{"formula": "Al2AmCl8", "sg": "#13", "xc": "r2SCAN+rVV10", "Al 3p electron count per atom (filled states)": 0.8, "Al 3p-band center vs. VBM (occupied states) [eV]": -6.42, "Am 6d electron count per atom (filled states)": 0.9, "Am 6d-band center vs. VBM (occupied states) [eV]": -5.72, "Am 5f electron count per atom (filled states)": 7.0, "Am 5f-band center vs. VBM (occupied states) [eV]": -0.09}
{"formula": "C7H12N4O3S", "sg": "P21", "xc": "r2SCAN+rVV10", "C 2p electron count per atom (filled states)": 2.7, "C 2p-band center vs. VBM (occupied states) [eV]": -5.25, "H 1s electron count per atom (filled states)": 0.5, "H 1s-band center vs. VBM (occupied states) [eV]": -7.20, "O 2p electron count per atom (filled states)": 4.9, "O 2p-band center vs. VBM (occupied states) [eV]": -4.21}
{"formula": "V2CrIr9", "sg": "P4/mmm", "xc": "r²SCAN", "V 3d electron count per atom (filled states)": 3.8, "occupied V 3d band center relative to the Fermi level [eV]": -2.64, "Cr 3d electron count per atom (filled states)": 5.0, "occupied Cr 3d band center relative to the Fermi level [eV]": -2.43, "Ir 5d electron count per atom (filled states)": 7.9, "occupied Ir 5d band center relative to the Fermi level [eV]": -3.72}
{"formula": "U3Fe2C5", "sg": "#139", "xc": "r²SCAN", "C 2p electron count per atom (filled states)": 3.0, "occupied C 2p band center relative to the Fermi level [eV]": -4.06}
{"formula": "Tl2SrCaBr6", "sg": "#146", "xc": "r2SCAN+rVV10", "Tl 6s electron count per atom (filled states)": 2.0, "Tl 6s-band center vs. VBM (occupied states) [eV]": -3.12, "Tl 6p electron count per atom (filled states)": 0.8, "Br 4p electron count per atom (filled states)": 5.6, "Br 4p-band center vs. VBM (occupied states) [eV]": -1.31}
{"formula": "FrVN2", "sg": "#227", "xc": "r²SCAN", "V 3d electron count per atom (filled states)": 3.2, "V 3d-band center vs. VBM (occupied states) [eV]": -3.34, "N 2p electron count per atom (filled states)": 4.1, "N 2p-band center vs. VBM (occupied states) [eV]": -2.69}
{"formula": "LaAcRh4", "sg": "#216", "xc": "r²SCAN", "La 5d electron count per atom (filled states)": 2.2, "occupied La 5d band center relative to the Fermi level [eV]": -2.65, "La 4f electron count per atom (filled states)": 0.2, "occupied La 4f band center relative to the Fermi level [eV]": -1.75, "Ac 6d electron count per atom (filled states)": 2.2, "occupied Ac 6d band center relative to the Fermi level [eV]": -2.65}
{"formula": "Pb(OH)I", "sg": "#62", "xc": "r²SCAN", "H 1s electron count per atom (filled states)": 0.3, "H 1s-band center vs. VBM (occupied states) [eV]": -6.02, "I 5p electron count per atom (filled states)": 5.4, "I 5p-band center vs. VBM (occupied states) [eV]": -1.00}
{"formula": "BiPt2Se3", "sg": "#164", "xc": "r2SCAN+rVV10", "Bi 6s electron count per atom (filled states)": 1.9, "occupied Bi 6s band center relative to the Fermi level [eV]": -11.01, "Bi 6p electron count per atom (filled states)": 2.9, "occupied Bi 6p band center relative to the Fermi level [eV]": -3.27, "Pt 5d electron count per atom (filled states)": 8.7, "occupied Pt 5d band center relative to the Fermi level [eV]": -3.99}
{"formula": "AgMnP2S6", "sg": "C2", "xc": "r2SCAN+rVV10", "Ag 4d electron count per atom (filled states)": 9.8, "Ag 4d-band center vs. VBM (occupied states) [eV]": -3.27, "Mn 3d electron count per atom (filled states)": 5.3, "Mn 3d-band center vs. VBM (occupied states) [eV]": -3.27, "P 3p electron count per atom (filled states)": 2.9, "S 3p electron count per atom (filled states)": 4.6}
{"formula": "La4PTeS2", "sg": "#10", "xc": "r2SCAN+rVV10", "La 5d electron count per atom (filled states)": 2.1, "La 4f electron count per atom (filled states)": 0.2, "occupied La 4f band center relative to the Fermi level [eV]": -2.36, "P 3p electron count per atom (filled states)": 3.8, "occupied P 3p band center relative to the Fermi level [eV]": -2.62, "Te 5s electron count per atom (filled states)": 1.5}
{"formula": "CePaN2Te", "sg": "#107", "xc": "r²SCAN", "Pa 5f electron count per atom (filled states)": 1.6, "Pa 5f-band center vs. VBM (occupied states) [eV]": -3.07, "N 2p electron count per atom (filled states)": 3.7, "N 2p-band center vs. VBM (occupied states) [eV]": -3.80, "Te 5s electron count per atom (filled states)": 1.7, "Te 5s-band center vs. VBM (occupied states) [eV]": -11.62}
{"formula": "LaHg2", "sg": "P6/mmm", "xc": "r²SCAN", "La 5d electron count per atom (filled states)": 2.6, "occupied La 5d band center relative to the Fermi level [eV]": -2.12, "La 4f electron count per atom (filled states)": 0.2, "occupied La 4f band center relative to the Fermi level [eV]": -1.35, "Hg 5d electron count per atom (filled states)": 9.9, "occupied Hg 5d band center relative to the Fermi level [eV]": -7.72}
{"formula": "La5RuIn2", "sg": "Pbam", "xc": "r²SCAN", "La 5d electron count per atom (filled states)": 2.1, "occupied La 5d band center relative to the Fermi level [eV]": -1.37, "La 4f electron count per atom (filled states)": 0.1, "occupied La 4f band center relative to the Fermi level [eV]": -1.23, "Ru 4d electron count per atom (filled states)": 7.4, "occupied Ru 4d band center relative to the Fermi level [eV]": -2.06}
{"formula": "V4AlSiC2", "sg": "#187", "xc": "r²SCAN", "V 3d electron count per atom (filled states)": 3.9, "occupied V 3d band center relative to the Fermi level [eV]": -2.74, "Al 3p electron count per atom (filled states)": 2.3, "occupied Al 3p band center relative to the Fermi level [eV]": -3.39, "Si 3p electron count per atom (filled states)": 2.8, "occupied Si 3p band center relative to the Fermi level [eV]": -4.16}
{"formula": "MnIn2OsO8", "sg": "Cmmm", "xc": "r2SCAN+U", "Mn 3d electron count per atom (filled states)": 4.9, "Mn 3d-band center vs. VBM (occupied states) [eV]": -3.46, "In 5s electron count per atom (filled states)": 0.5, "In 5s-band center vs. VBM (occupied states) [eV]": -5.88, "In 5p electron count per atom (filled states)": 0.7, "In 5p-band center vs. VBM (occupied states) [eV]": -4.34}